First-principles data

DFT (r2SCAN) gives Ir4Mn3V (space group Pmmm, no. 47) a max. atomic-sphere spin moment m_s of 3.60 Bohr magnetons.
DFT (r2SCAN) gives AgAu2Mg8 (space group Immm, no. 71) a reflectance at a wavelength of 450 nm of 74 %, a reflectance at a wavelength of 550 nm of 72 %, a reflectance at a wavelength of 633 nm of 66 % and a reflectance at a wavelength of 650 nm of 65 %.
DFT (r2SCAN) predicts that AlAs2Ni7 (space group I4/mmm, no. 139) has an unscreened free-carrier plasma energy ħω_p of 4.33 eV, a minimum unscreened plasma energy over polarizations of 4.08 eV, an energy of the lowest-lying plasmon of 19.36 eV, a Q_LSP (−ε′/ε″) at 633 nm of 0.50, a total solar absorptance of an opaque surface of 36 % and a visible light transmittance of a 10 nm film of 26 %.
DFT (r2SCAN) predicts that Fe3MnTa2 (space group P6_3/mmc, no. 194) has a reflectance at a wavelength of 450 nm of 57 %, a reflectance at a wavelength of 550 nm of 62 %, a reflectance at a wavelength of 633 nm of 61 % and a reflectance at a wavelength of 650 nm of 61 %.
DFT (r2SCAN) gives Ta4AlB (space group P4/mcc) a reflectance at a wavelength of 450 nm of 51 %, a reflectance at a wavelength of 550 nm of 55 %, a reflectance at a wavelength of 633 nm of 55 % and a reflectance at a wavelength of 650 nm of 55 %.
DFT (r2SCAN) predicts that GaLa3Si (space group P2_1/m, no. 11) has a density of states at the Fermi level of 0.54 per eV per atom.
DFT (r2SCAN) gives AlNb2Pd9 (space group P4/mmm, no. 123) an average Bader volume of Nb of 12.8 Å^3, an average Bader volume of Pd of 16.3 Å^3 and an average Bader volume of Al of 8.3 Å^3.
r2SCAN+rVV10 predicts that Ba3LaS4 (space group Cmmm, no. 65) has a density of states at the Fermi level of 0.26 per eV per atom.
DFT (r2SCAN) predicts that Ag4RuY5 (space group P4/mmm, no. 123) has a nearest-neighbour Y–Ru distance of 2.99 angstrom and a nearest-neighbour Y–Ag distance of 3.11 angstrom.
DFT (r2SCAN) gives D023 Al3Zr a minimum Al–Al interatomic distance of 2.83 angstrom and a nearest-neighbour Zr–Al distance of 2.83 angstrom.
DFT (r2SCAN) gives CuPd6Sc5 (space group Immm, no. 71) a plasma frequency of 4.90 eV, a root mean square (RMS) electron velocity on the Fermi surface of 5.14 ×10⁵ m/s, a product of electrical resistivity ρ and carrier mean free path λ of 11.2 ×10⁻¹⁶ Ω m², a lowest plasma frequency ω_p of 4.83 eV, a maximum plasma frequency of 5.05 eV and a resistivity × MFP along the best axis of 10.6 ×10⁻¹⁶ Ω m².
DFT (r2SCAN) gives GdLiPt4 (space group F-43m, no. 216) a principal component of the electric field gradient at the lithium site of 0.00 ×10²¹ V/m² and a principal component of the electric field gradient at the gadolinium site of 0.00 ×10²¹ V/m².
DFT (r2SCAN) predicts that the 99Ru Mössbauer spectrum of CuLa2Mg4Ru (space group Amm2, no. 38) has an isomer shift at Ru nuclei with respect to a metallic Ru absorber of -0.31 mm/s, an eQV_zz(Ru) of 1.00 mm/s, a principal component of the electric field gradient at the ruthenium site of 13.0 ×10²¹ V/m² and an EFG asymmetry parameter η at the Ru site of 0.66.
DFT (r2SCAN) gives FeMn6N2Zn (space group P4/mmm, no. 123) a density of states at the Fermi level of 0.41 per eV per atom.
DFT (r2SCAN) predicts that ScRuPdSn (space group F-43m) has a bandgap calculated with spin–orbit coupling (SOC) of 0.00 eV.
r2SCAN shifted to the HSE06 gap gives BaN2Th (space group P6_3/mmc, no. 194) a refractive index for 589 nm light polarised normal to the c axis of 2.89 and a RI at 589 nm (along c) of 3.24.